DFT results

HSE06 gives the point defect Sc_Zr in ZrNbV4 (F-43m, No. 216) (sublattice concentration 1/4) an average DOS within approximately ±0.4 eV of the Fermi level of 1.286 states/eV per atom.

HSE06 gives MgPb3Te2SSe (P1, No. 1) (remark: doubtful: it includes the strain energy of another functional's geometry) an energy of mixing ΔE_mix (reference states: MgPb3S3Se and MgPb3Te3Se, both in space group Cm) of 29.03 meV per atom.

rev-vdW-DF2 gives Ba6RhSb2 (P31m, No. 157) an average DOS within approximately ±0.4 eV of the Fermi level of 0.777 states/eV per atom.

HSE06 predicts that ordered Mg0.25Zn0.25Cd0.25Hg0.25Te (I-4, No. 82) has a calculated E_gap of 1.6 eV.

r²SCAN gives Ti5GaSb2 (I4/mcm, No. 140) a cell length a of 10.43 Å, a c-axis length of 5.183 Å, a ρ of 6.513 g/cm³, an average nearest-neighbor distance ⟨d_NN⟩ of 2.691 Å and a minimum nearest-neighbour distance of 2.591 Å. In experiments on Ti5GaSb2 (I4/mcm), a = 10.642, c = 5.327 Å (tetragonal).

HSE06 gives Mn2Ni3Si (P63/mmc, No. 194) an average DOS within approximately ±0.4 eV of the Fermi level of 0.321 states/eV per atom, a spin polarization near the Fermi level of 4.16 % and a largest local spin magnetic moment μ_spin of 4.234 Bohr magnetons.

r2SCAN+rVV10 gives In substituting for Mo in D019 MoCo3 (P63/mmc) (1 in 6) a substitutional energy of 1.2 eV.

MACE-MPA-0 (machine-learned potential) gives the point defect Lu_Y in Mg2Y (I41/amd, No. 141) (sublattice concentration 1/8) a substitutional energy of 0.1 eV.

SevenNet-l3i5 (machine-learned potential) predicts that the Y5Sn3(101) surface (I4/mcm, No. 140) (10.8 Å thin film) has a γ_surf of 0.7 J/m2.

r²SCAN gives Sr substituting for Mg (4-fold site) in Mg3Nb6O11 (P-3m1) (1 in 6) a substitutional energy of 0.5 eV.

HSE06 gives the CaLaAuZn(110) surface (F-43m, No. 216) (5.2 Å thin film) a calculated E_gap of 0.0 eV.

HSE06 gives the Ru6Pt(100) surface (C2/m, No. 12) (4.4 Å thin film) an average DOS within approximately ±0.2 eV of the Fermi level of 1.091 states/eV per atom.

r²SCAN gives the (101) surface of Y2Au2Bi (P4/mbm) (10.3 Å film) a γ_surf of 1.0 J/m2.

r²SCAN predicts that the point defect Ni_Cu in CsNpCuS3 (Cmcm, No. 63) (sublattice concentration 1/6) (remark: doubtful) has an average DOS within approximately ±0.4 eV of the Fermi level of 0.141 states/eV per atom, a spin polarization near the Fermi level of 98.54 %, a M_tot per cell of 17 Bohr magnetons and a largest local spin magnetic moment μ_spin of 3.170 Bohr magnetons.

HSE06 gives the Cd2OS(110) surface (Cmc21, No. 36) (3.5 Å thin film) an ionisation energy of 6.6 eV.

r²SCAN gives the neutral point defect Te_i in ordered Cd0.875Zn0.125Se0.625Te0.375 (Pm, No. 6) (32-atom supercell) a calculated max. energy gap near E_F of 0.588 eV and a calculated HOMO-LUMO energy gap ΔE_HL of 0.588 eV.